Crystal & Symmetry & System & Theory & E$_f$ [eV/atom] \\
\hline
tetragonal AlZn$_2$AgTe$_4$ & I-42m, tetragonal & - & DFT-r2SCAN & -0.5 \\
rhombohedral In$_2$HgSe$_3$ & R3m, rhombohedral & - & r2SCAN+rVV10 & -0.4 \\
hexagonal GaCoZr & P-62m, hexagonal & - & r2SCAN+rVV10 & -0.5 \\
triclinic Hf$_7$BiBaO$_{16}$ & P1, triclinic & - & DFT-r2SCAN & -3.5 \\
SrErAuTe3 & Cmcm & - & r2SCAN+rVV10 & -1.4 \\
monoclinic GdTl$_3$Br$_6$ & C2, monoclinic & - & r2SCAN+rVV10 & -1.4 \\
rhombohedral CaNaBr$_3$ & R-3, rhombohedral & - & r2SCAN+rVV10 & -2.1 \\
orthorhombic Al$_2$CaSe$_2$S$_2$ & Fddd, orthorhombic & ISPIN = 1 & r2SCAN+rVV10 & -1.5 \\
TbMoO4Cl & No. 12 & - & DFT-r2SCAN & -2.8 \\
cubic Ni$_7$Si$_{16}$As & Fm-3m, cubic & - & DFT-r2SCAN & -0.2 \\
YMg10Ag2 & Fmmm & - & DFT-r2SCAN & -0.1 \\
tetragonal ordered RaHf$_{0.125}$Zr$_{0.875}$O$_3$ & I4/mmm, tetragonal & - & DFT-r2SCAN & -3.5 \\
C4P2F12 & P-1 & - & r2SCAN+rVV10 & -1.5 \\
tetragonal Cu$_2$TlS$_2$ & I4/mmm, tetragonal & - & DFT-r2SCAN & -0.4 \\
monoclinic Sn$_3$InSb & P2$_1$/m, monoclinic & - & r2SCAN+rVV10 & 0.1 \\
Ga24OsB7N32 & P1 & - & DFT-r2SCAN & -0.5 \\